{"compound": "free-standing (111) slab of polar orthorhombic (Pca21) Hf0.5Zr0.5O2 with 5 cation layers", "system": "P ∥ c, alternating Hf/Zr planes, 1 NH3(ads)/45 Å² on each face", "method": "one-shot HSE06 on r2SCAN+rVV10 orbitals and geometries", "remark": "not checked against measurements; sensitive to the arrangement of H; the k-mesh can miss a band edge", "electron affinity from the bulk CBM at the positive polar surface [eV]": 0.27, "bulk-referenced electron affinity (negative polarization face) [eV]": 1.81}
{"compound": "a free-standing (100) film of 6 cation layers cut from non-polar orthorhombic (Pbcn) HfO2", "system": "indexed on a 4.9 × 5.7 × 5.2 Å cell, with 1 × (O replaced by 2 F) on each face per 30 Å² cell", "method": "r2SCAN+rVV10", "remark": "not checked against measurements; the k-mesh can miss a band edge", "electron affinity E_vac − E_C (bulk E_C, avg. of both faces) [eV]": 3.48}
{"compound": "freestanding (010)-oriented monoclinic ZrO2 (P21/c) thin film with a thickness of 5 cation layers", "system": "unpassivated", "method": "HSE06 on r2SCAN+rVV10 geometries", "remark": "not checked against measurements; it may have no barrier to the lower form; only metastable; the k-mesh can miss a band edge", "E_vac − E_CBM(bulk) at the surface with the higher vacuum level [eV]": 3.62, "electron affinity E_vac − E_C (bulk E_C, lower of the two faces' vacuum levels) [eV]": 3.49}